Calculated properties

Compound, Space group, System, Theory, Remark, Result
V2N, #162, interstitial ruthenium (Ru_i) diffusion, r2SCAN, not checked against measurements, activation energy for migration within the (001) plane 2.03 eV; migration energy for three-dimensional diffusion 2.66 eV; dissolution energy of Ru at the rate-limiting saddle point (reference: bulk ruthenium) 6.86 eV
WSi2, #139, "vacancy-mediated lithium diffusion, Si-site substitutional–vacancy pair, vacancy also on the Si site", RPBE on r2SCAN geometries, not checked against measurements; activation energies built on it missed their lab check, "activation energy for migration within the (001) plane 0.38 eV; upper limit on the migration energy for diffusion in all three dimensions 2.00 eV; peak energy of the highest impurity–vacancy exchange step, measured from the most strongly bound impurity–vacancy pair 0.30 eV"
Zr, #194, interstitial nickel (Ni_i) diffusion, optB86b-vdW on r2SCAN geometries, not checked against measurements; activation energies built on it missed their lab check, migration energy for three-dimensional diffusion 0.28 eV
TaSi2, P6222, "Li migration by the vacancy mechanism, on Si's site, paired with a vacancy of Si", RPBE on r2SCAN geometries, "not checked against measurements; a lower, disordered structure isn't counted; activation energies built on it missed their lab check", "E_m along [001] 0.63 eV; upper limit on the migration energy for diffusion in all three dimensions 1.29 eV; peak energy of the highest impurity–vacancy exchange step, measured from the most strongly bound impurity–vacancy pair 0.27 eV"
Ta(ads) on the CuAl2-type Ta2Si(101) surface (Si/Ta termination), -, "bulk-truncated surface, most stable termination", RPBE, the same calculation in r2SCAN missed its lab check on pure metals' adatoms; its lowest form is Ta on Si's site plus Si adatom; a lower path may exist; this ideal face wouldn't be stable in equilibrium, "migration energy barrier transverse to [-1-11] 2.49 eV; E_f + E_m, diffusion ⊥ [-1-11], stoichiometric, 300 °C 2.78 eV; hopping barrier across [-1-11] measured from the deepest metastable state on the hop path 2.29 eV"
Ti3SiC2, #194, "vacancy-mediated aluminum diffusion, Si-site substitutional–vacancy pair, vacancy also on the Si site", HSE06 on r2SCAN geometries, not checked against measurements; a hybrid on so coarse a k-mesh is unreliable in a metal; activation energies built on it missed their lab check, "activation energy for migration within the (001) plane 1.06 eV; peak energy of the highest impurity–vacancy exchange step, measured from the most strongly bound impurity–vacancy pair 1.06 eV"
diffusion of the Ni_i defect along the Σ = 5 (210)[001] symmetric tilt CSL boundary in NiAl of the CsCl structure type, -, -, RPBE, not checked against measurements, "activation energy for migration along [001] 0.41 eV; activation energy for migration along [1-20] 1.11 eV; migration barrier along the easiest direction, referenced to bulk 0.23 eV; migration barrier in the easiest direction minus the bulk's, plus the segregation energy -2.51 eV"
Nb2N, P-31m, "Ag migration by the vacancy mechanism, on Nb's site, paired with a vacancy of Nb", optB86b-vdW on r2SCAN geometries, not checked against measurements; activation energies built on it missed their lab check, "activation energy for migration within the (001) plane 3.30 eV; upper limit on the migration energy for diffusion in all three dimensions 3.58 eV; peak energy of the highest impurity–vacancy exchange step, measured from the most strongly bound impurity–vacancy pair 0.86 eV"
Al3Lu, #221, point defect Vac_Lu, PBEsol, the same calculation in r2SCAN missed its lab check on diffusion in compounds; a lower path may exist, "migration energy 3.61 eV; sum of defect formation energy and migration barrier, stoichiometric crystal at 300 °C 4.96 eV"
HfSi, #62, point defect Si_i, RPBE, the same calculation in r2SCAN missed its lab check on diffusion in compounds, "migration energy along a 0.96 eV; activation energy for diffusion along a (formation + migration), stoichiometric crystal at 300 °C 5.40 eV; migration energy along the b axis 1.53 eV; total diffusion barrier along the b axis including defect formation, at stoichiometry and 300 °C 5.97 eV; activation energy for migration along [001] 1.53 eV; c-axis diffusion activation energy Q, E_f + E_m, stoichiometric composition at 300 °C 5.97 eV"
Ti2AlN, #194, "vacancy-mediated aluminum self-diffusion, host-atom diffusion", HSE06 on r2SCAN geometries, not checked against measurements; a hybrid on so coarse a k-mesh is unreliable in a metal; activation energies built on it missed their lab check, activation energy for migration within the (001) plane 0.73 eV
monoclinic HfO2, -, "interstitial palladium (Pd_i) diffusion, path: the lowest for long-range travel within one plane, charge 0", HSE06, not checked against measurements, "migration energy 2.50 eV; migration volume ΔV_m = ∂E_m/∂P 10.8 Å3; strain derivative of the migration barrier for biaxial strain in the (001) plane (tensile positive) -144 meV/%; strain sensitivity of the diffusion (migration) barrier, ∂E_m/∂ε, uniaxial stress along [100], tension positive -37 meV/%"
diffusion of the interstitial H along the Σ19 (331)[1-10] symmetric tilt grain boundary in diamond-cubic Si, -, defect charge state 0, HSE06, not checked against measurements, "activation energy for migration along [1-10] 0.54 eV; activation energy for migration along [11-6] 0.64 eV; migration barrier along the easiest direction, referenced to bulk 0.14 eV; migration barrier in the easiest direction minus the bulk's, plus the segregation energy -0.32 eV"
Re, #194, "vacancy-mediated tantalum diffusion, Re-site substitutional–vacancy pair, vacancy also on the Re site", PBEsol on r2SCAN geometries, not checked against measurements, "activation energy for migration within the (001) plane 1.78 eV; upper limit on the migration energy for diffusion in all three dimensions 1.89 eV; peak energy of the highest impurity–vacancy exchange step, measured from the most strongly bound impurity–vacancy pair 0.56 eV; impurity–vacancy binding energy (positive if attractive) 0.29 eV"
CoSi, P213, interstitial Co, RPBE, the same calculation in r2SCAN missed its lab check on diffusion in compounds, "migration energy 1.22 eV; sum of defect formation energy and migration barrier, stoichiometric crystal at 300 °C 5.28 eV"
TiB2, #191, "vacancy-mediated molybdenum diffusion, Ti-site substitutional–vacancy pair, vacancy also on the Ti site", PBEsol on r2SCAN geometries, not checked against measurements; activation energies built on it missed their lab check, "activation energy for migration within the (001) plane 7.54 eV; upper limit on the migration energy for diffusion in all three dimensions 9.86 eV; peak energy of the highest impurity–vacancy exchange step, measured from the most strongly bound impurity–vacancy pair 7.54 eV"
diffusion of the Ir_i defect along the Σ = 5 (310)[001] symmetric tilt CSL boundary in IrAl of the CsCl structure type, -, -, r2SCAN, not checked against measurements; a path might leave an antisite behind; may depend on the cell's width, "activation energy for migration along [1-30] 4.69 eV; migration barrier along the easiest direction, referenced to bulk 1.64 eV; migration barrier in the easiest direction minus the bulk's, plus the segregation energy -6.14 eV"
α-Ti, -, "aluminum–vacancy pair moving on the titanium sublattice, path: the lowest for long-range travel within one plane", r2SCAN, -, migration energy 0.98 eV
W adatom on the bcc W(321) surface, -, "ideal, unreconstructed surface", PBEsol, the same calculation in r2SCAN missed its lab check; a lower path may exist, migration energy barrier transverse to [-111] 2.29 eV; E_a (E_f + E_m) for diffusion across [-111] 3.09 eV
diffusion of the interstitial O along the Σ5 (310)[001] symmetric tilt grain boundary in CsCl-type RuAl, -, -, RPBE, not checked against measurements, "activation energy for migration along [001] 0.62 eV; activation energy for migration along [1-30] 2.50 eV; migration barrier along the easiest direction, referenced to bulk -0.64 eV; migration barrier in the easiest direction minus the bulk's, plus the segregation energy -2.38 eV"
Pd2Si, P-62m, Si on Pd's site paired with one Pd vacancy, RPBE, "the same calculation in r2SCAN missed its lab check on diffusion in compounds; its lowest form is 2 × Pd vacancy plus Si interstitial; a lower path may exist; the crystal distorts easily, so it may depend on the cell", migration barrier in the basal plane 0.93 eV; E_m (⊥ c) from the lowest metastable minimum on the path 0.81 eV; energy of the saddle point for in-plane (basal) diffusion above the unreconstructed defect configuration 0.55 eV
TaN, #187, "vacancy-mediated nickel diffusion, Ta-site substitutional–vacancy pair, vacancy also on the Ta site", RPBE on r2SCAN geometries, not checked against measurements; a lower path may be missing; activation energies built on it missed their lab check, "activation energy for migration within the (001) plane 2.78 eV; upper limit on the migration energy for diffusion in all three dimensions 3.72 eV; peak energy of the highest impurity–vacancy exchange step, measured from the most strongly bound impurity–vacancy pair 1.39 eV"
Mo, Im-3m, "C migration by the interstitial mechanism, path: the lowest for long-range travel", r2SCAN, -, migration energy 1.32 eV
zincblende SiC, -, "interstitial chlorine (Cl_i) diffusion, path: the lowest for long-range travel, charge +1", r2SCAN, not checked against measurements, migration energy 1.62 eV
the Si adatom on Hf/Si-terminated CuAl2-type Hf2Si(211), -, "ideal cut, lowest-energy termination", PBEsol, the same calculation in r2SCAN missed its lab check on pure metals' adatoms; this ideal face wouldn't be stable in equilibrium; the path runs obliquely to this direction, E_m (∥ [-111]) 1.82 eV; migration energy barrier transverse to [-111] 1.82 eV
wurtzite GaN, P63mc, "Zr migration by the vacancy mechanism, path: the lowest for long-range travel, on Ga's site, paired with a vacancy of Ga, charge -2", HSE06, not checked against measurements, migration energy 2.72 eV
TiSi2, Fddd, "Si vacancy, with a the shortest axis and c the longest", r2SCAN, this method missed its lab check on diffusion in compounds, "migration energy along a 0.41 eV; activation energy for diffusion along a (formation + migration), stoichiometric crystal at 300 °C 2.87 eV; migration energy along the b axis 0.41 eV; total diffusion barrier along the b axis including defect formation, at stoichiometry and 300 °C 2.87 eV; activation energy for migration along [001] 0.75 eV; c-axis diffusion activation energy Q, E_f + E_m, stoichiometric composition at 300 °C 3.21 eV"
α-quartz SiO2, #154, "interstitial helium (He_i) diffusion, path: the lowest for long-range travel along one line, charge 0", r2SCAN, a loosely converged saddle; an unconfirmed saddle; not checked against measurements, "migration energy 0.25 eV; migration volume ΔV_m = ∂E_m/∂P 0.5 Å3; strain derivative of the migration barrier for biaxial strain in the (001) plane (tensile positive) -15 meV/%; minimum strain derivative of the migration barrier over orientations, uniaxial stress along [100] (tensile strain positive) -32 meV/%; maximum strain derivative of the migration barrier over orientations, uniaxial stress along [100] (tensile strain positive) 8 meV/%"
CuAl2, #140, "vacancy-mediated lithium diffusion, Al-site substitutional–vacancy pair, vacancy also on the Al site", r2SCAN, not checked against measurements; an upper bound; activation energies built on it missed their lab check, "activation energy for migration within the (110) plane 1.01 eV; upper limit on the migration energy for diffusion in all three dimensions 1.43 eV; peak energy of the highest impurity–vacancy exchange step, measured from the most strongly bound impurity–vacancy pair 0.61 eV"
CuAl, #12, "point defect Al_i, unit cell angle β = 125°", RPBE, the same calculation in r2SCAN missed its lab check on diffusion in compounds; its lowest form is Al on Cu's site plus Cu interstitial; the path runs obliquely to this direction, "migration energy along a 1.01 eV; activation energy for diffusion along a (formation + migration), stoichiometric crystal at 300 °C 1.83 eV; migration barrier along the a axis relative to the lowest metastable state on the path 0.49 eV"
surface Zr vacancy on Al/Zr-terminated ZrAl(111) (CrB structure), -, "bulk-truncated surface, most stable termination", PBEsol, the same calculation in r2SCAN missed its lab check on pure metals' adatoms; its lowest form is Al vacancy plus Al on Zr's site; a lower path may exist, "migration energy barrier transverse to [10-1] 1.92 eV; E_f + E_m, diffusion ⊥ [10-1], stoichiometric, 300 °C 2.69 eV; hopping barrier across [10-1] measured from the deepest metastable state on the hop path 1.59 eV"
the Si vacancy on Si-terminated MnP-type NiSi(101), -, top atoms shifted to the lowest form found in the cut's own cell, PBEsol, the same calculation in r2SCAN missed its lab check on pure metals' adatoms; this form of the face wouldn't be stable in equilibrium, "E_m (∥ [010]) 0.28 eV; activation energy for diffusion along [010] (formation + migration), stoichiometric crystal at 300 °C 0.97 eV"